orthorhombic NaLuSc2In2Se6 (space group Cmcm)
functional: r2SCAN+rVV10
formation energy from the elements: -1.5 eV/atom